Computed values

NdP3O9 (neodymium metaphosphate) (C222_1) was studied in r2SCAN+rVV10 (remark: 4f moments left out), where its net spin moment equals 0.0 Bohr magnetons per atom.